DFT results

Within DFT (r2SCAN), monoclinic MgSnPAs [Cc, No. 9] is found to have a hole eff. mass (directional harmonic avg.) of 0.254 m₀.
The (10-10) surface of PtAgBi2 [P-3m1] (3.8 Å film) was studied in DFT (r2SCAN), where its surface formation energy equals 0.46 J m⁻².